Calculated properties

Formula; Space group; System; Functional; Remark; top zone-centre optical mode [1/cm]
monoclinic P4Sr; P2_1/c; -; PET-OMAD-S (machine-learned potential); without LO-TO splitting; 459
tetragonal AuHf2V; P4/mmm; -; PET-OMat-S (machine-learned potential); without LO-TO splitting; 221
tetragonal BaFMnP; P4/nmm; -; MACE-MPA-0 (machine-learned potential); "doubtful: it relaxed to a cell whose proportions differ from the given one's by over 8%; without LO-TO splitting"; 271
tetragonal Ru3V2; I4/mmm; -; HSE06 hybrid DFT; without LO-TO splitting; 368
CdZn2Te3; P3m1; at 1.5 GPa; PBEsol+D3(BJ); without LO-TO splitting; 207
Sn3SeS5; R3; -0.75% uniaxial strain along [11-20]; rVV10; without LO-TO splitting; 306
orthorhombic B2CuTi2; Cmmm; -; r2SCAN meta-GGA; without LO-TO splitting; 854
orthorhombic As3La4Pt4Sb; Imm2; -; GGA-PBEsol; without LO-TO splitting; 232
CuGaSiO4; Imma; -; MACE-MPA-0 (machine-learned potential); without LO-TO splitting; 831
tetragonal Ge2HfW2Zr; I4mm; -; PET-OMAD-S (machine-learned potential); without LO-TO splitting; 248
B2 AlPd; -; +3.38% shear strain between [110] and [001]; HSE06 hybrid DFT; without LO-TO splitting; 251
tetragonal AsB2P; P-4m2; -; r2SCAN meta-GGA; without LO-TO splitting; 767
orthorhombic Cd2MgTe6Zn3; Pmm2; -; PET-OMAD-S+D3(BJ) (machine-learned potential); without LO-TO splitting; 299
rhombohedral AlGaN5Sc3; R3m; +1.5% uniaxial strain along [0001]; GGA-PBEsol; without LO-TO splitting; 746
rhombohedral BiF6Ga; R-3; +0.5% biaxial strain in the (11-20) plane; GGA-PBEsol; without LO-TO splitting; 573
hexagonal RhRu3; P6_3/mmc; -; SevenNet-l3i5 (machine-learned potential); without LO-TO splitting; 238
hexagonal AuSbSr; P-6m2; -; MACE-MPA-0 (machine-learned potential); without LO-TO splitting; 144
B19 AuTi martensite; -; -2% biaxial strain in the (100) plane; PET-OMat-S (machine-learned potential); without LO-TO splitting; 215
orthorhombic AlBNP; Pmc2_1; -1.5% biaxial strain in the (100) plane; GGA-PBEsol; without LO-TO splitting; 916
tetragonal Cl4OW; I4; -0.5% biaxial strain in the (001) plane; r²SCAN+rVV10; without LO-TO splitting; 822
rhombohedral Ge3Pb; R3m; on the lattice of SnGe3; r2SCAN meta-GGA; without LO-TO splitting; 279
stannite CdCu2S4Sn; -; +3.6% uniaxial strain along [100]; BEEF-vdW; without LO-TO splitting; 314
cubic AsCu3S4; P-43m; +1.6% biaxial strain in the (001) plane; r2SCAN meta-GGA; without LO-TO splitting; 320
tetragonal Ge2RuV5; P-4m2; -; PET-OMAD-S (machine-learned potential); without LO-TO splitting; 289